Calculated properties

PET-OMat-S (machine-learned potential) gives the neutral point defect V_N (next to 3 In, 1 Sc and 2 Y) in orthorhombic Y₂Sc₃In₃N₈ [Cmm2] (32-atom cell, from the pure elements) a formation energy E_f of 1.7 eV.
HSE06 predicts that the neutral point defect Sb_Ga in tetragonal Ga₂AlPSb₂ [I4̄m2] (30-atom cell, from the pure elements) (remark: doubtful: it includes the strain energy of another functional's geometry) has a formation energy E_f of 1.8 eV.
PBEsol predicts that a neutral As-on-In antisite (site 5 of 6) in In6N4PAs [P3m1] (36-atom cell, from the pure elements) has a formation energy E_f of 2.1 eV.
SevenNet-l3i5 (machine-learned potential) gives a neutral Ca-on-Bi antisite (site 2 of 2) in CaBi2RuO6 [R3] (30-atom cell, from the pure elements) a formation energy E_f of -3.9 eV.
MACE-MPA-0 (machine-learned potential) gives the neutral point defect V_Nb (13-fold site) in trigonal Nb₆FeSn₂ [P31m] (27-atom cell, from the pure elements) a formation energy E_f of 1.4 eV.
r²SCAN gives the neutral point defect V_Rh in tetragonal Mg₆RhAg [I4/mmm] (72-atom cell, from the pure elements) a formation energy E_f of 1.5 eV.
r2SCAN+D3(BJ) predicts that the neutral point defect V_Se (site 2 of 3) in trigonal Pt₅S₂Se₃Te₅ [P3m1] (60-atom cell, from the pure elements) has a formation energy E_f of 1.9 eV.
r2SCAN+D3(BJ) predicts that the neutral point defect Ga_Al in orthorhombic Ga₂AlN₃ [C222₁] (48-atom cell, from the pure elements) has a formation energy E_f of 1.9 eV.
HSE06 gives the neutral point defect Mo_Ta in tetragonal Ta₂Mo₃ [I4/mmm] (25-atom cell, Mo-rich) (remark: doubtful: it includes the strain energy of another functional's geometry) a formation energy E_f of -0.1 eV.
mBEEF predicts that the neutral point defect Pb_S in monoclinic ordered PbS₀.₄Se₀.₆ [C2/m] (30-atom cell, from the pure elements) (remark: doubtful: it includes the strain energy of another functional's geometry) has a formation energy E_f of 3.1 eV.
r²SCAN gives the neutral point defect V_Cu in tetragonal TlCuMnSe₂ [I4̄m2] (25-atom cell, from the pure elements) (remark: not the ground state) a formation energy E_f of 0.1 eV.
vdW-DF2 gives the neutral point defect Ti_Mo in orthorhombic WTiMo₂S₈ [Imm2] (24-atom cell, from the pure elements) (remark: doubtful: it includes the strain energy of another functional's geometry) a formation energy E_f of -0.3 eV.
SevenNet-l3i5 (machine-learned potential) predicts that a neutral Au vacancy (site 1 of 2) in Pd12Au3Sb [P4/mmm] (32-atom cell, from the pure elements) has a formation energy E_f of 1.4 eV.
PBEsol gives the neutral point defect Pt_Pd in monoclinic PtPdF₅ [C2/c] (28-atom cell, from the pure elements) a formation energy E_f of 0.8 eV.
HSE06 predicts that the neutral point defect V_C (site 4 of 6) in trigonal HfTi₃Si₂C₆ [P3m1] (48-atom cell, from the pure elements) (remark: doubtful: it includes the strain energy of another functional's geometry) has a formation energy E_f of 2.2 eV.
PBEsol gives the neutral point defect V_In in tetragonal Au₂Zn₂In [I4/mmm] (25-atom cell, from the pure elements) a formation energy E_f of 1.0 eV.
HSE06 gives the neutral point defect Sc_Hf in triclinic Sc₂Hf₂N₃ [P1̄] (28-atom cell, from the pure elements) (remark: doubtful: it includes the strain energy of another functional's geometry) a formation energy E_f of -0.5 eV.
SevenNet-0 (machine-learned potential) predicts that the neutral point defect V_Co (6-fold site) in tetragonal Co₅NiS₈ [I4̄m2] (28-atom cell, from the pure elements) has a formation energy E_f of 2.2 eV.
r²SCAN predicts that the neutral point defect V_Ge (site 3 of 3) in monoclinic Sn₂Ge₃SSe₄ [Cm] (30-atom cell, from the pure elements) (remark: doubtful: it relaxed to a cell whose proportions differ from the given one's by over 8%) has a formation energy E_f of 0.2 eV.
HSE06 predicts that the neutral point defect V_C (next to 6 W) in rhombohedral Ti₂W₂C₃ [R3m] (28-atom cell, from the pure elements) (remark: doubtful: it includes the strain energy of another functional's geometry) has a formation energy E_f of -0.8 eV.
r2SCAN+rVV10 gives the neutral point defect Cd_Hg in orthorhombic CdHgZn₂Te₄ [Amm2] (32-atom cell, from the pure elements) a formation energy E_f of -0.7 eV.
LDA predicts that the neutral point defect V_Sr in monoclinic strontium disulfide [C2/c] (24-atom cell, Sr-rich) (remark: doubtful: it includes the strain energy of another functional's geometry) has a formation energy E_f of 6.6 eV.
MACE-MPA-0 (machine-learned potential) gives the neutral point defect Zr_Hf in rhombohedral Hf₃Zr₃TiN₈ [R3̄m] (30-atom cell, from the pure elements) a formation energy E_f of 0.3 eV.
r²SCAN gives a neutral Sb vacancy (site 1 of 3) in Ga2PSb [P1] (24-atom cell, from the pure elements) a formation energy E_f of 2.7 eV.